First-principles data

optB88-vdW gives Ca2PCl (R-3m) (remark: without LO-TO splitting) a highest-frequency Γ mode without LO–TO splitting of 278 cm^-1.

DFT (r2SCAN) gives InSc2Zn (Pmmm) (remark: without LO-TO splitting) a highest-frequency Γ mode without LO–TO splitting of 228 cm^-1.